Simulation summary

Within DFT (r2SCAN), Li on the Al site in fluorite-type PtAl<sub>2</sub> (1 in 16) (remark: doubtful) is found to have a substitution energy of 0.9 eV.
Within SOGGA, S on the N site in Mn<sub>6</sub>CN<sub>2</sub> (P-31m) (1 in 6) (remark: doubtful: it includes the strain energy of another functional's geometry) is found to have a substitution energy of 2.1 eV.
In on the Zr site in ZrNbNO<sub>3</sub> (P2<sub>1</sub>) (1 in 4) was studied in DFT (r2SCAN), where its substitution energy equals 7.1 eV.
Within MACE-MPA-0 (machine-learned potential), Cr on the Fe site in CaMnFeSi<sub>2</sub> (I-4m2) (1 in 5) is found to have a substitution energy of 0.5 eV.